Simulation summary

Formula & Symmetry & Case & Method & Remark & Result & experiment \\
\hline
Co1 Rh1 Ti1 Zn1 & F-43m & - & WC & doubtful: it includes the strain energy of another functional's geometry & E_form -0.56 eV/atom & - \\
ordered Si0.125Ge0.875 & P-4m2 & ε_[001] = +1.5%, uniaxial & rSCAN & - & theoretical band gap 0.40 eV & - \\
N2 Si1 Ti4 Zr1 & P-6m2 & - & r2SCAN & - & E_form -1.17 eV/atom & - \\
K1 O3 Ru1 & P2_1/c & (001) in-plane biaxial strain of -0.5% & PBEsol+DMFT & - & theoretical band gap 0.00 eV & - \\
Au2 Ni1 Sn1 & P4/nmm & - & PBEsol & without LO-TO splitting & top zone-centre optical mode 205 cm^-1 & - \\
Cu1 Zn7 & Fmmm & (010) in-plane biaxial strain of -3% & r2SCAN & - & lattice parameter a 5.054 angstrom; lattice parameter b 7.814 angstrom; lattice parameter c 10.80 angstrom; mass density 8.113 g/cc; mean nearest-neighbour (NN) spacing 2.528 angstrom; shortest Zn–X distance (X in the first shell) 2.527 angstrom & - \\
Al8 Ta2 W1 & C2/m & - & PET-MAD-S 1.6 (machine-learned potential) & - & V/N 15.4 Å³/atom & - \\
Hg5 Mg1 S2 Te4 & P3m1 & (0001) in-plane biaxial strain of +2.4% & PBEsol & - & V/N 32.1 Å³/atom & - \\
ReO3-type WO3 & - & [110]–[001] shear strain: +3% & HSE06 & - & theoretical band gap 1.68 eV & unstrained WO3 (phase not stated): band gap 2.8 eV (orthorhombic) \\
Au1 Ca2 Ga1 Se4 & I-42m & - & r2SCAN & - & E_form -1.15 eV/atom & - \\
Cu1 Fe1 Ge1 & Cmcm & keeping the FeCuSi lattice & HSE06 & - & total magnetic moment per atom 0.00 μB per atom & - \\
Ba1 In4 Ir1 Rh2 & R-3m & - & r2SCAN & - & E_form -0.41 eV/atom & - \\